Simulation summary

| Compound | Space group | Functional | Result | lab value |
|---|---|---|---|---|
| MnFeCoIr | F-43m, #216 | DFT-r2SCAN | theoretical density 11.67 g/cm3; formation energy with respect to competing phases 94 meV/atom; cohesive energy of the solid 5.19 eV/atom; density of states at the Fermi level 0.33 per eV per atom | - |
| lithium disilicate | P2/c, #13 | DFT-r2SCAN | theoretical density 2.38 g/cm3; formation energy with respect to competing phases -1 meV/atom; cohesive energy of the solid 5.80 eV/atom | Li2Si2O5 (phase not stated): density = 2.454 g/cm³ |
| BaZn(SeO3)2 | R-3, #148 | DFT-PBE | theoretical density 4.85 g/cm3; formation energy with respect to competing phases 51 meV/atom; cohesive energy of the solid 4.14 eV/atom | - |
| BaMgSn | P4/nmm, #129 | r²SCANh | theoretical density 4.67 g/cm3 | - |